Computed values

crystal; symmetry; case; theory; result
beta-W-type InNb3; -; Mn-on-Nb substitution, site fraction 1/24; HSE12s; "DOS within ~0.4 eV of EF 0.881 states/eV per atom; spin polarization near the Fermi level -2.39 %; cell spin magnetic moment 5.012 μ_B; largest on-site spin moment 4.488 μ_B"
CuPd2Hf; Pmmn; Nb-on-Hf substitution, site fraction 1/8; HSE06; DOS within ~0.4 eV of EF 0.324 states/eV per atom
Y4GeBiSe2; P2/m; P-on-Bi substitution, site fraction 1/4; LDA; DOS within ~0.4 eV of EF 0.273 states/eV per atom
Pd2Ir3CoY8; Pm; -; HISS; "DOS within ~0.4 eV of EF 0.416 states/eV per atom; alloy formation enthalpy from the R-3m parent compounds Y4Ir2Pd and Y4Co2Pd 1.794 meV/atom"
AlVZnO4; Imma; Ti-on-vanadium substitution, site fraction 1/4; PBEsol; "DOS within ~0.4 eV of EF 0.314 states/eV per atom; spin polarization near the Fermi level 88.65 %; cell spin magnetic moment 7 μ_B; largest on-site spin moment 1.751 μ_B"
W6NbTaS12Se4; Imm2; -; rVV10; "DOS within ~0.4 eV of EF 0.224 states/eV per atom; alloy formation enthalpy from the P-6m2 parent compounds NbW3S6Se2 and TaW3S6Se2 -0.232 meV/atom"
TaW2Mo2Si10; I4/mmm; -; HSE03; DOS within ~0.4 eV of EF 0.136 states/eV per atom
CeCo4B4-type Rh4YB4; -; Ag-on-Rh substitution, x_Ag = 6.25%; r2SCAN; DOS within ~0.4 eV of EF 0.368 states/eV per atom